Simulation summary

compound & symmetry & system & functional & calculated electronic band gap [eV] & experiment \\
\hline
In$_3$Co$_2$ & P-3m1, No. 164 & - & PBEsol & 0.00 & - \\
Au$_3$Ge & Pm-3m, No. 221 & - & PBEsol & 0.00 & - \\
NbAlO$_4$ & P2$_1$/c, No. 14 & - & HSE06 & 3.24 & - \\
SnZrS$_2$Se$_2$ & P-3m1, No. 164 & - & BEEF-vdW & 0.21 & - \\
InBPSb & R3m, No. 160 & -0.5% strain applied along the [0001] axis & HSE06 & 1.10 & - \\
NbTlOBr$_4$ & C2, No. 5 & at 1 GPa & RS-DDH & 1.95 & - \\
In2AlGaB2P6 & P1 & - & DD-PBE0 & 1.10 & - \\
CuCd$_2$MgO$_4$ & R3m, No. 160 & - & PBEsol & 0.00 & - \\
ZrGeS3Te & P3m1 & - & r2SCAN+rVV10 & 0.00 & - \\
Cd$_6$Te$_5$Se & Cm, No. 8 & - & HSE06 & 1.35 & - \\
GaY$_3$O & Pm-3m, No. 221 & - & optB86b-vdW & 0.00 & - \\
ZnTe & P4$_2$/mnm, No. 136 & - & LDA & 1.09 & ZnTe (cubic, F-43m): band gap = 2.26 eV (300 K) \\
Sn$_2$LiI$_5$ & C2, No. 5 & -1% strain applied along the [100] axis & r²SCAN & 1.39 & - \\
Sc$_3$LaS$_4$ & Pm-3m, No. 221 & (001) plane strained biaxially by -0.75% & HSE06 & 0.00 & - \\
Ni$_2$CoMn$_3$ & P4/mmm, No. 123 & - & HSE06 & 0.00 & - \\
rutile IrO$_2$ & - & (110) plane strained biaxially by -2.4% & HSE06 & 0.00 & unstrained IrO2 (rutile, P42/mnm): band gap = 0 eV (metallic, no gap) \\
Pb$_3$Zr$_4$Y$_4$Sb & I4mm, No. 107 & - & r²SCAN & 0.00 & - \\
Mg2ZnAs2 & P3m1 & - & HSE06 & 1.13 & - \\
Ru$_3$Mo & Pmm2, No. 25 & - & LDA & 0.00 & - \\
AuRb$_2$Cs$_2$I$_2$Cl & P2/m, No. 10 & - & DSH & 5.04 & - \\
Ba2SF2 & P-3m1 & - & HSE06 & 4.41 & - \\
Y2LuInO & P4/mmm & at 15 GPa & PBEsol & 0.00 & - \\
Mg$_2$NaCsP$_2$ & P4mm, No. 99 & - & M05-2X & 3.47 & - \\
AlAuS$_2$ & Pccm, No. 49 & - & r2SCAN+D4 & 1.72 & - \\